At the HISS level, Cs2NiRhS4 (P2/m) (1/1 superlattice) shows a volume of 22.3 Å³ per atom.